Simulation summary

PET-OMat-S (machine-learned potential) gives Ni<sub>4</sub>PtCoMn<sub>2</sub> (Pmm2, #25) a formation energy from the elements of -0.14 eV atom⁻¹.
PBE+U predicts that MnSr<sub>2</sub>O<sub>3</sub> (C2/c, #15) has a formation energy from the elements of -2.67 eV atom⁻¹.
DFT (LDA) gives InSbSe<sub>2</sub>Te (R3m, #160) a formation energy from the elements of -0.28 eV atom⁻¹.
DFT (r2SCAN) gives Co<sub>3</sub>Fe (Pmmm, #47) (remark: doubtful: it includes the strain energy of another functional's geometry) a formation energy from the elements of -0.01 eV atom⁻¹.
DFT (PBE) gives Pd4SiGe3 (R3) a formation energy from the elements of -0.35 eV atom⁻¹.
PET-MAD-S 1.6 (machine-learned potential) predicts that MoTi (Pm-3m, #221) has a formation energy from the elements of -0.07 eV atom⁻¹.
DFT (PBEsol) predicts that Mg<sub>2</sub>Na<sub>2</sub>CSe (Pmm2, #25) has a formation energy from the elements of -0.02 eV atom⁻¹.
PET-OMat-S (machine-learned potential) gives silicon carbide (SiC) (Imm2, #44) (remark: doubtful: it includes the strain energy of another functional's geometry) a formation energy from the elements of 0.45 eV atom⁻¹. Experiment gives SiC (cubic, beta, F-43m) a formation enthalpy of -65.3 kJ/mol, or -0.338 eV/atom (298.15 K).
MACE-MPA-0 (machine-learned potential) predicts that Zn<sub>2</sub>CdMgS<sub>4</sub> (P3m1, #156) has a formation energy from the elements of -0.90 eV atom⁻¹.
PET-OMat-S (machine-learned potential) gives CdSnSTe (Amm2) (remark: doubtful: it includes the strain energy of another functional's geometry) a formation energy from the elements of -0.31 eV atom⁻¹.
PET-OMAD-S (machine-learned potential) predicts that GeSb<sub>2</sub>Se<sub>4</sub> (I-4m2, #119) (remark: doubtful: it includes the strain energy of another functional's geometry) has a formation energy from the elements of -0.13 eV atom⁻¹.
DFT (PBE) gives Hf2ZrCr2Si3 (Cmcm) a formation energy from the elements of -0.61 eV atom⁻¹.
DFT (r2SCAN) gives Al<sub>2</sub>InYO<sub>6</sub> (P-3m1, #164) (remark: doubtful: it includes the strain energy of another functional's geometry) a formation energy from the elements of -3.01 eV atom⁻¹.
DFT (r2SCAN) predicts that VSi (Cmmm, #65) has a formation energy from the elements of -0.33 eV atom⁻¹.
DFT (LDA) predicts that K<sub>4</sub>SbTaO<sub>6</sub> (P3, #143) (remark: doubtful: it includes the strain energy of another functional's geometry) has a formation energy from the elements of -2.15 eV atom⁻¹.
DFT (LDA) predicts that VWMo2S8 (No. 187) (remark: doubtful: it includes the strain energy of another functional's geometry) has a formation energy from the elements of -1.06 eV atom⁻¹.
DFT (PBE) gives GeSi<sub>3</sub>O<sub>8</sub> (C2, #5) a formation energy from the elements of -2.50 eV atom⁻¹.
PET-OMAD-S (machine-learned potential) gives TaLaCl<sub>8</sub> (P2, #3) (remark: doubtful: it includes the strain energy of another functional's geometry) a formation energy from the elements of -1.57 eV atom⁻¹.
SevenNet-0 (machine-learned potential) gives InSn<sub>3</sub>Ni<sub>3</sub> (Cm, #8) a formation energy from the elements of -0.23 eV atom⁻¹.
DFT (PBEsol) predicts that thortveitite-type cadmium pyroarsenate (C2/m, #12) has a formation energy from the elements of -1.15 eV atom⁻¹.
AM05 predicts that In<sub>4</sub>P<sub>3</sub>As (Cm, #8) (remark: doubtful: it includes the strain energy of another functional's geometry) has a formation energy from the elements of -0.21 eV atom⁻¹.
DFT (PBE) predicts that Dy3Co11C4 (P6/mmm) has a formation energy from the elements of -0.15 eV atom⁻¹.
DFT (PBE) predicts that SnGe10Si (Pm) (remark: doubtful: it includes the strain energy of another functional's geometry) has a formation energy from the elements of 0.04 eV atom⁻¹.
DFT (PBEsol) gives CuInPI (I212121) a formation energy from the elements of -0.18 eV atom⁻¹.
DFT (PBE) gives Ti<sub>2</sub>ZrHfSi<sub>8</sub> (Cm, #8) a formation energy from the elements of -0.58 eV atom⁻¹.
DFT (PBE) gives YNi2Ga3 (P6/mmm) a formation energy from the elements of -0.47 eV atom⁻¹.
PET-OMat-S (machine-learned potential) predicts that PdTiNb<sub>2</sub>Si<sub>4</sub> (Pm, #6) has a formation energy from the elements of -0.46 eV atom⁻¹.
PET-OMat-S (machine-learned potential) predicts that NiCuCl<sub>4</sub> (Cmmm, #65) (remark: doubtful: it relaxed to a cell whose proportions differ from the given one's by over 8%) has a formation energy from the elements of -0.71 eV atom⁻¹.
DFT (PBEsol) predicts that SrTiI2 (P-3m1) has a formation energy from the elements of -0.67 eV atom⁻¹.
WC gives iron telluride (FeTe) (Cmcm, #63) (remark: doubtful: it includes the strain energy of another functional's geometry) a formation energy from the elements of 0.03 eV atom⁻¹.
DFT (r2SCAN) gives InAgO (Cmme) (remark: doubtful: it includes the strain energy of another functional's geometry) a formation energy from the elements of -0.37 eV atom⁻¹.
vdW-DF-C09 gives InGaO3 (R3m) (remark: doubtful: it includes the strain energy of another functional's geometry) a formation energy from the elements of -1.42 eV atom⁻¹.